| Crystal | Symmetry | Theory | Result |
|---|---|---|---|
| tetragonal YCuGa<sub>2</sub>Al | I-4m2 | r²SCAN | shear modulus 64.1 GPa; modulus of elasticity 157 GPa; Poisson's ratio σ 0.23; crystallographic density D<sub>x</sub> 6.03 g/cm3; K 96.1 GPa; A<sub>U</sub> 0.04 |
| Mg4Mn5Te3O18 | C2/c | r2SCAN+U | average Bader volume of Mg 5.1 Å3; average Bader volume of Mn 10.6 Å3; average Bader volume of Te 8.4 Å3; average Bader volume of O 14.3 Å3 |
| monoclinic Tl<sub>2</sub>PuBr<sub>2</sub>Cl<sub>4</sub> | C2/m | r2SCAN+U | energy above the convex hull 39 meV per atom; crystallographic density D<sub>x</sub> 5.41 g/cm3 |
| orthorhombic CoNi<sub>14</sub>As | Amm2 | r²SCAN | arsenic 4p occupation number per atom 3.8; occupied As 4p band center relative to the Fermi level -5.97 eV |
| Pr3Pt2 | R-3 | r²SCAN | absorption cross section per unit volume of a small sphere in water from 400 to 700 nm 22 μm²/μm³; absorption cross section per unit volume of a small sphere in water from 700 to 1350 nm 5.1 μm²/μm³ |
| monoclinic Fr<sub>2</sub>ThPo<sub>3</sub> | C2/m | r2SCAN+rVV10 | calculated E<sub>g</sub> (direct) 2.11 eV; bandgap calculated with spin–orbit coupling (SOC) 1.61 eV; calculated E<sub>g</sub>^dir (with SOC) 1.66 eV |
| orthorhombic Tb<sub>4</sub>N<sub>2</sub>Te<sub>3</sub> | Pnna | r2SCAN+rVV10 shifted to the HSE06 gap | n (E ∥ a, λ = 589 nm) 2.89; refractive index n along [010] at λ = 589 nm 3.18; refractive index n<sub>c</sub> at 589 nm 3.15 |
| monoclinic Cs<sub>2</sub>Sc<sub>2</sub>ZrTe<sub>6</sub> | C2/m | r2SCAN+rVV10 | cesium 5p occupation number per atom 6.0; mean energy of the filled cesium 5p states measured from the valence band edge -9.32 eV; scandium 3d occupation number per atom 1.7; zirconium 4d occupation number per atom 2.7; tellurium 5s occupation number per atom 1.8; mean energy of the filled tellurium 5s states measured from the valence band edge -10.82 eV |
| ScWC2 | R-3m | r²SCAN | ρλ along the worst axis 10.7 ×10⁻¹⁶ Ω m² |
| Ba4Ag2N | P21/m | r²SCAN | saturation magnetisation μ_0M_s 0.013 T; spin polarisation at the Fermi level -20 % |
| SrMg14VO16 | Pmmm | r2SCAN+U shifted to the HSE06 gap | calculated blueshift of the absorption onset from the bandgap 2.50 eV; lowest photon energy with direct absorption coefficient α<sub>dir</sub> ≥ 10 μm⁻¹ 6.29 eV; α<sub>dir</sub>(589 nm) 0.00 per μm; theoretical maximum power conversion efficiency of a 0.5 μm thick solar cell from direct absorption 0.4 % |
| triclinic C<sub>10</sub>H<sub>12</sub>O<sub>14</sub>Y<sub>2</sub> | P-1 | r2SCAN+rVV10 | Pugh's ductility index (B/G) 1.86; speed of sound (longitudinal) 4.21 km/s; transverse sound velocity 2.36 km/s; mean acoustic wave velocity 2.62 km/s; Debye temperature 368 K; amorphous limit of the lattice thermal conductivity 1.1 W/mK |
| ScHf4S8 | R-3m | r²SCAN | electric field gradient V<sub>zz</sub> at Sc 0.71 ×10²¹ V/m²; η<sub>Q</sub>(Sc) 0.00; magnitude of C<sub>Q</sub>(Sc) 3.79 MHz; position of the highest-frequency peak in the scandium NQR spectrum 0.812 MHz |
| α-CrPO4-type SrCo<sub>2</sub>Fe(PO<sub>4</sub>)<sub>3</sub> | - | r2SCAN+U shifted to the HSE06 gap | n (E ∥ a, λ = 589 nm) 1.84; refractive index n along [010] at λ = 589 nm 1.80; refractive index n<sub>c</sub> at 589 nm 1.82 |
| monoclinic LaY<sub>3</sub>Sc | C2/c | r²SCAN | N(E<sub>F</sub>) 0.88 per eV per atom |
| monoclinic K<sub>3</sub>SnSb<sub>3</sub> | Cm | r2SCAN+rVV10 | volume per atom 37.3 Å3/atom |